1. Co2PdSi2 (1 0 0) surface [P4/mbm], 9.9 Å film: DFT-r2SCAN (remark: doubtful: the cells may be in different spin or electronic states, so their differences needn't come from the stated change) surface energy 2.34 J/m2